crystal	space group	case	functional	result
monoclinic KHS (potassium hydrosulfide)	P21/m, no. 11	(010) slab, 9.7 Å thick	DFT (PBEsol)	computed direct gap E_g,dir 3.150 eV
tetragonal ordered InAs0.2Sb0.8	I-4m2, no. 119	(100) slab, 4.7 Å thick	DFT (PBE)	electron affinity (EA) 4.0 eV